Computed values

trigonal Ta2C (space group P-3m1), N bound to the Ta vacancy / PBEsol on rescaled r2SCAN geometries (remark: not checked against measurements) / log10 of the vacancy-to-host-atom ratio at which half of the nitrogen is trapped at 100 °C -16.4 / log10 of the vacancy-to-host-atom ratio at which half of the nitrogen is trapped at 400 °C -9.5 / log10 of the vacancy-to-host-atom ratio at which half of the nitrogen is trapped at 800 °C -6.3
β-Si3N4(0001) with surface densities of 6.0 nm⁻² for NH2 and 6.0 nm⁻² for NH, band of the N-H stretch of weakly hydrogen-bonded NH bonded to two Si (one mode per cell) at the reacting site after the step N-H* + HfCl4 → N-HfCl3* + HCl, A_cell = 1.5 nm² / DFT (PBEsol) (remark: such values missed their lab check in r2SCAN+rVV10; the product may have lower forms) / harm. freq. 3383 cm^-1
rocksalt MgO, defect pair of a F atom occupying an O lattice site and a F atom occupying an O lattice site, charge +1, spin 1/2, about D2h symmetry, nucleus: Mg with 4 O at 2.02 to 2.09 Å, with the most spin, mean of 2 alike / DD-PBE0 on HSE06 geometries (remark: this charge is never the stable one; the isotropic part lacks core polarization) / ²⁵Mg isotropic hyperfine coupling constant -81.9 MHz / axial component b of the ²⁵Mg hyperfine tensor (A∥ = A_iso + 2b) -2.50 MHz
amorphous Ta2O5 film with TiN(001) top and bottom electrodes, Ta atom (bonded to 6 O at 1.80 to 2.33 Å; 4.0 Å into the amorphous Ta2O5 from the electrode's outer plane) in a stack / DFT (r2SCAN) (remark: one small model of the interface) / ground-state Bader charge of Ta 2.95 e
diamond cubic Si, defect pair of a substitutional Pt impurity and a substitutional In impurity, charge 0, spin 1/2, about Cs symmetry, nucleus: In with 3 Si at 2.54 to 2.55 Å and 1 Pt at 2.63 Å, part of the defect, 3.95 Å from the atom with the most spin / hybrid DFT (HSE06) (remark: the isotropic part lacks core polarization) / isotropic part of the ¹¹⁵In hyperfine interaction -79.9 MHz / ¹¹⁵In anisotropic HF coupling A_aniso (A∥ = A_iso + 2A_aniso) 6.67 MHz
N vacancy close to the GaN(1-100)/SiO2 interface, depth 3.3 Å in GaN from interface 1, 4 Ga nearest neighbours / HISS (remark: one site in one model; a metastable level in HSE06; the same calculation in HSE06 missed its lab check) / defect transition level (+3/+2) above EV of GaN 0.98 eV / defect transition level (+2/+1) above EV of GaN 0.93 eV
NH3 at an sulfur site in freestanding monolayer 2H-WS2 / hybrid DFT (HSE06) (remark: the same atoms are lower as another defect; such sites, shapes and spins missed their lab check) / spin magnetic moment per supercell, charge state +2 0.0 Bohr magnetons / spin magnetic moment per supercell, charge state +1 1 Bohr magnetons / spin magnetic moment per supercell, charge state 0 0.0 Bohr magnetons / spin magnetic moment per supercell, charge state -1 1 Bohr magnetons
Rh–CH3C(O)CHC(CH2)O bond cleavage in Rh(CH3C(O)CHC(CH2)O)(C2H4)2*, yielding Rh(C2H4)2* and CH3C(O)CHC(CH2)O*, on Rh(100) / rev-vdW-DF2 (remark: the barrier may be too low, as DFT didn't follow the whole path; the saddle is mainly another motion than the bond's breaking) / TS Rh···O distance (bond cleavage) 2.79 angstrom / modulus of the imaginary harmonic frequency of the transition structure on a rigid slab 76 cm^-1 / Q_ads^TS (Bader, net) -0.78 e / zero-point energy correction to the forward activation energy -0.02 eV